Computed values

near-interface C dangling bond (Si3 backbonds) + SH, SiO2 on polar 4H-SiC (distance from interface 2 1.0 Å, within 4H-SiC, (000-1) C-face in contact with SiO2) was studied in r2SCAN meta-GGA (remark: one site in one model; the site was built around H, so may be tight; a lower structure may be missing; its depth differs with its charge; not checked against measurements), where its passivation reaction energy (negative if exothermic) exchanging atoms with orthorhombic S8 and H2 molecules (Fermi level at mid-gap of 4H-SiC) equals 0.45 eV and its passivation reaction energy (negative if exothermic) from H2S, releasing 1/2 H2 (Fermi level at mid-gap of 4H-SiC) equals 0.74 eV.